Computed values

r²SCAN+rVV10//rev-vdW-DF2 gives the reaction Rh(EtCp)(chd)* + O* → Rh(cyclo[C(CHCH3)CHCHCHCH])(chd)* + OH* on Rh(211) precovered with 7.9 O per nm² (1.78 nm² cell, chd: 1,3-cyclohexadiene) (remark: the same calculation in rev-vdW-DF2 missed its lab check on clean surfaces' barriers; the layer rearranges into a higher form than its reference, and a lower one may exist; the slab's lower magnetic state isn't used; the clean surface's cell may differ in width; it binds differently on the clean surface) a ΔE_TS relative to the clean surface (gas-phase reference for both) of 1.82 eV.
LC-ωPBE gives an In dangling bond (backed by two P and one O) near the interface of Al2O3 on In-terminated InP(001) (0.4 Å into the InP from interface 2, the lower cation-terminated (001) face of InP against Al2O3, total charge 0, reaction: In• + NH3 → In-NH2 + H) (remark: one path at one site in one model; the released atom ends up bonded, not free; not checked against measurements) a reverse barrier of 0.96 eV.
r2SCAN gives an O atom (bonded to 1 In, 1 Ga and 1 Zn; 2.67 Å from the defect) at interstitial H (charge +1; as a hydroxyl; nearest metals In at 2.5 Å, Zn at 2.5 Å, In at 2.6 Å, In at 2.8 Å and In at 3.0 Å) in amorphous In-Ga-Zn oxide (In:Ga:Zn = 4:1:1) (remark: such values missed their lab check; a learned potential made the glass) a ¹⁷O C_Q of 4.62 MHz and an electric field gradient asymmetry parameter of 0.66.
HSE06 gives a complex of a vanadium-on-silicon substitution and an arsenic-on-silicon substitution in 4H-silicon carbide (4H polytype, charge 0, spin 1, on the hexagonal site of Si and the quasi-cubic site of Si, about Cs symmetry, nucleus: V with 4 C at 2.01 to 2.07 Å, part of the defect and with the most spin) a N↑ − N↓ in the atom's Voronoi cell of 1.868 electrons, a s-orbital spin population in the atom's PAW sphere of 0.016 electrons, a site-projected net spin of p character (PAW sphere) of 0.007 electrons and an integrated d spin density inside the atomic PAW sphere of 1.803 electrons.
r²SCAN ΔSCF on HSE06 geometries predicts that an O atom (bonded to 2 Si at 1.60 to 1.61 Å with an angle of 145°; 7.5 Å from the defect's centre; 4.9 Å into the amorphous SiO2 from the other interface) at interstitial H (charge +1; 1.3 Å into the amorphous SiO2 from the interface) in a stack of amorphous SiO2 with a monoclinic HfO2(001) overlayer (remark: atoms' shifts narrowly missed their lab check; one small model of the interface; includes this model's interface dipole) has an O 1s core-level shift relative to the mean binding energy inside the defect-free monoclinic HfO2 of 1.99 eV.
rev-vdW-DF2 predicts that an ordered monolayer of the phosphonic acid C11H23O3P (R-PO(OH)2 → RPO3H* + ½ H2, R = undec-10-enyl) on pristine RuAl(110) (molecular coverage 3.19 nm⁻², 2 per periodic cell) (remark: this kind of calculation missed its lab check; r2SCAN+rVV10's magnetism here may be an artefact) has a film thickness from the topmost atom of the uncoated substrate to the topmost atom of the monolayer, ignoring hydrogen of 10.8 Å.
r²SCAN on r²SCAN+rVV10 geometries gives a C atom (bonded to 3 H and C; one of 6 alike) of intact adsorbed Mo(NtBu)2(NMe2)2 on amorphous SiO2 with 4.1 F per nm² (coverage 0.69 per nm²) (remark: one small patch, and a learned potential made the glass; the surface is metastable, as it has a lower form) a C Bader charge (ground state) of 0.02 e, a Bader charge on C in the core-hole state, including the charge of the hole of -1.08 e, a ΔN_Bader of the adsorbate (core-hole state minus ground state, overestimates charge transfer) of 0.04 and an initial-state ΔBE(C 1s) range across like atoms (max − min) of 0.40 eV.
transition-state theory with Eckart tunneling on ωB97M-V//ωB97X-D3(BJ) gives the gas-phase protolysis Al(CH3CH(CH3)O)(CH3)2 + CH3CH2OH → Al(CH3CH2O)(CH3)2 + CH3CH(CH3)OH (remark: this method missed its lab check on rates; overstated, as the saddle lies below the reactants) a log10 rate constant (cm3 molecule-1 s-1, 100 °C, high-P limit) of -9.7, a log10 rate constant (cm3 molecule-1 s-1, 200 °C, high-P limit) of -9.8, a log10 rate constant (cm3 molecule-1 s-1, 300 °C, high-P limit) of -10.4 and a log10 rate constant (cm3 molecule-1 s-1, 400 °C, high-P limit) of -11.1.
HSE06 gives the Si_{Ge}-N_{O} complex in rutile germanium dioxide (charge 0, spin 1/2, about C2v symmetry, nucleus: Si with 5 O at 1.80 to 1.81 Å and 1 N at 1.89 Å, part of the defect, 1.89 Å from the atom with the most spin) a N↑ − N↓ in the atom's Voronoi cell of -0.008 electrons, a s-orbital spin population in the atom's PAW sphere of -0.003 electrons, a site-projected net spin of p character (PAW sphere) of -0.007 electrons and an integrated d spin density inside the atomic PAW sphere of -0.002 electrons.
HSE06 on r²SCAN geometries gives an O atom (bonded to 2 In and 2 Zn; 3.18 Å from the defect) at an O vacancy (charge +2; the missing O was bonded to 2 In and 2 Zn; nearest metals Zn at 2.4 Å, In at 2.6 Å, Zn at 2.6 Å, In at 2.7 Å and In at 3.3 Å) in amorphous In-Ga-Zn oxide (In:Ga:Zn = 5:1:3) (remark: such values missed their lab check; a learned potential made the glass; includes a lasting rearrangement of the glass) a ¹⁷O C_Q of -2.35 MHz.
PBE0-D3(BJ)/SMD//B3LYP-D4 gives the aqueous cleavage of the Si-O bond of Si(CH2Cl)(CH3)2-OSiH3 (a cluster model of a silylated oxide or low-k film) by HF with H3O⁺ (3 further explicit waters, etchant at 1 mol/L, its parts already together, direct path with no adduct) (remark: this method missed its lab check; the change with temperature is unreliable) a log10 of the Eyring rate constant per bond (s⁻¹) at 80 °C and 1 M preassociated etchant of -1.5.
r2SCAN predicts that a Ga atom (bonded to 4 O; 3.75 Å from the defect) at an O vacancy (charge +2; the missing O was bonded to 2 Ga and 1 Zn; nearest metals Zn at 2.4 Å, Ga at 2.5 Å, Ga at 2.8 Å, Ga at 2.9 Å and Zn at 3.3 Å) in non-crystalline Ga-Zn oxide of metal composition Ga:Zn = 2:1 (remark: not checked against measurements; a learned potential made the glass; without the cell's charged background, about 0.2 eV higher per unit of positive charge; with the core hole its sign may differ) has an initial-state Ga 1s core-level shift (CLS) from the mean Ga binding energy in the defect-free film of -0.11 eV and an initial-state Ga 1s core-level shift (CLS) from the same atom's binding energy in the pristine structure of 0.05 eV.